CuIn3Te5 [Fdd2]
functional: r2SCAN+rVV10
net spin moment: 0.00 μB/atom

Y3GeTaCl5 [P1]
functional: r2SCAN+rVV10
remark: the magnetic order is undecided
net spin moment: 0.00 μB/atom